First-principles data

## tetragonal GeCl2F (I4/mmm)
HSE06 hybrid DFT results
calculated smallest direct gap: 2.799 eV

## hexagonal Sc3Rh2Ag3 (P-62m), at the lattice parameters of Sc3Co2Ag3
DFT (PBEsol) results
bulk modulus: 149 GPa

## orthorhombic Zr2N2Te (Immm)
DFT (PBEsol) results
calculated smallest direct gap: 0.403 eV

## tetragonal Pt5Ni2 (I4/mmm), uniaxial strain ε = +0.5% along [110]
MACE-MPA-0 (machine-learned potential) results
energy relative to the unstrained cell: 0.158 meV/atom
uniaxial stress, positive in tension: 0.701 GPa

## rhombohedral Mg2PbHg4Se7 (R3m)
HSE06 hybrid DFT results
formation energy: -0.62 eV per atom

## tetragonal Ru2CoAl (P4/mmm)
optPBE-vdW results
volume: 13.1 Å³ per atom

## tetragonal CaCu6As2 (P4/mmm), under +1.12% shear between [110] and [001]
r2SCAN meta-GGA results
density of states within about 0.2 eV of the Fermi level: 0.299 states/eV per atom

## rhombohedral Pb4SnS2Se3 (R-3m)
r2SCAN meta-GGA results
volume: 27.9 Å³ per atom